Calculated properties

| Compound | Space group | System | Functional | Remark | Result |
|---|---|---|---|---|---|
| (0 1 0)-oriented triclinic RbSb2(PO4)(SO4)2 surface | P-1 | top layer half a layer of O, then half a layer of O and OS | r²SCAN | - | outer atoms move out from slab middle (O) -0.14 Å |
| Y3ZnC3 | Pmma | - | r2SCAN+rVV10 | - | layer thickness between outermost nuclei 9.93 Å; layer spacing in the crystal 9.93 Å; shortest contact between layers 3.24 Å |
| chalcopyrite ZnSiAs2 | - | missing arsenic atom | HSE | - | transition level above valence band (+1/0) 0.56 eV; transition level below conduction band (+1/0) 1.20 eV; transition level above valence band (0/-1) 0.60 eV; transition level below conduction band (0/-1) 1.17 eV; transition level above valence band (-1/-2) 1.56 eV; transition level below conduction band (-1/-2) 0.20 eV |
| Te(O1−xSx)2 (x = 0.375) | P41212 | randomly mixed alloy | HSE | The cell didn't keep the structure that is given, since its atoms moved up to 1.7 Å from their sites and it was strained by 5%, so its values are those of a distorted form | theoretical band gap 2.28 eV |
| hexagonal ordered Hf0.5Zr0.5N | P63/mmc | - | r²SCAN | - | formation energy -1.97 eV/atom |
| MoO3 | Pna21 | Cl on O's site, site 4a at 0.2 0.29 0.46 | r2SCAN with HSE06 band edges | further charges may be stable | unpaired electrons (charge +1) 0.00; unpaired electrons (charge 0) 1 |
| chalcopyrite Ga2AsP | I-42d | Mg on Ga's site | DD-RSH-CAM | - | transition level above valence band (0/-1) 0.04 eV; transition level below conduction band (0/-1) 2.09 eV |
| (1 1 1)-oriented half-Heusler TiNiSn surface | F-43m | top layer Sn, then Ni, from the bulk band edges | r²SCAN | - | electron affinity 3.86 eV |